When tetragonal BaScGa (P4/nmm) is calculated with DFT (r2SCAN), the nearest-neighbour bond length d(Sc–Ga) is 2.83 Å and the nearest-neighbour bond length d(Ba–Ga) is 3.43 Å. When Ba3SiN3 (Cmce) is calculated with r²SCAN+rVV10, the Ba 5p orbital occupancy per atom is 5.9, the occupied Ba 5p band center relative to the Fermi level is -13.63 eV, the Si 3p orbital occupancy per atom is 1.0, the occupied Si 3p band center relative to the Fermi level is -4.56 eV, the N 2p orbital occupancy per atom is 4.6 and the occupied N 2p band center relative to the Fermi level is -2.83 eV.